First-principles data

r²SCAN run on rhombohedral Pd2V3Ti3 [R32] finished: V_zz at the Ti nucleus = 3.74 ×10²¹ V/m², Ti-site field-gradient asymmetry parameter = 0.16, magnitude of the Ti quadrupole coupling constant = 22.4 MHz, highest nuclear quadrupole resonance frequency of titanium = 4.78 MHz, V_zz at the V nucleus = 4.36 ×10²¹ V/m², V-site field-gradient asymmetry parameter = 0.10
r²SCAN run on Sr2Cu3AuAs4 [P-4m2] finished: average interband ε₂ between 800 and 2500 nm = 20
r²SCAN run on cubic W2VTi [F-43m] finished: mean net atomic charge of Ti from Bader analysis = 1.20 e, mean net atomic charge of V from Bader analysis = 0.65 e, mean net atomic charge of W from Bader analysis = -0.92 e
r²SCAN run on tetragonal CuPd3Zr8 [P4/mmm] finished: enthalpy of formation = -0.40 eV per atom
r2SCAN+rVV10 run on orthorhombic HgS [Pmmn] finished: enthalpy of formation = -0.12 eV per atom [expt.: HgS (P3121): formation enthalpy = -58.2 kJ/mol (298 K, red form)]
r2SCAN+rVV10 run on CdC2O2N2H6I2 [P-1] finished: bulk modulus B = 16 GPa
r2SCAN+rVV10 run on hexagonal ordered WSe1.5S0.5 [P-6m2] finished: m_n* parallel to the (001) plane = 0.29 m_e
r²SCAN run on rhombohedral NbCs3TeS3 [R3m] finished: r²SCAN bandgap excluding SOC = 2.55 eV
r²SCAN run on tetragonal CdDy2Ge2 [P4/mbm] finished: real dielectric function ε_1(633 nm) = 13, Im(ε) at 633 nm = 18
r²SCAN run on Hf4AuZn3 [Pmm2] finished: first-neighbor distance r(Zn–Zn) = 2.55 Å, nearest-neighbour Au–Zn distance = 2.61 Å, nearest-neighbour Hf–Zn distance = 2.82 Å
r²SCAN run on monoclinic ErCsP2O7 [P21/c] (remark: 4f levels left out) finished: formation energy relative to the convex hull = 0.0 meV atom⁻¹, ρ = 4.32 g/cm³
r2SCAN+rVV10 run on rhombohedral YNaTe2 [R-3m] finished: electron DOS effective mass = 1.3 m_e, electron effective density of states (Nc) at 300 K = 3.7e+19 per cm³, ΔE to next CB = 1.98 eV, effective mass of a hole (m*_h) = 0.54 m_e, m_h* (DOS) = 1.1 m_e, hole effective density of states (Nv) at 300 K = 2.9e+19 per cm³